{"compound": "rhombohedral Bi2Te3", "space_group": "R-3m", "system": "Si on Te's site, on the 6c site with 3 Bi + 2 Te neighbours at a mean 3.36 Å", "method": "r²SCAN+rVV10", "shortest Si–Te bond length, q = +4 [Å]": 2.64, "off-centre displacement of the Si atom at charge +4 [Å]": 2.21, "shortest Si–Te bond length, q = 0 [Å]": 2.65, "off-centre displacement of the Si atom at charge 0 [Å]": 0.26}